* W2S5O (space group C2/m): r²SCAN (remark: doubtful: the cell and its end members may not have kept one structure) energy of mixing from WO3 and WS3 in the P4/nmm structure 13.45 meV/atom
* K3Rb3TeS2Se3 (space group R3): GLLB-SC calculated smallest direct gap 2.500 eV